DFT results

formula; symmetry; system; theory; result
ordered Mg0.125Zn0.875Se; F-43m, no. 216; Zn-site Mn (Mn_Zn), an ordered alloy, on the 4b site with 4 Se neighbours at a mean 2.47 Å; r2SCAN meta-GGA; Bader charge of the Mn atom in charge state 0 1.14 e
InAl7N8; Cm; Mn on In's site, an ordered alloy; r2SCAN meta-GGA; "Bader charge of the Mn atom in charge state +2 1.68 e; Bader charge of the Mn atom in charge state +1 1.62 e; Bader charge of the Mn atom in charge state 0 1.49 e; Bader charge of the Mn atom in charge state -1 1.27 e"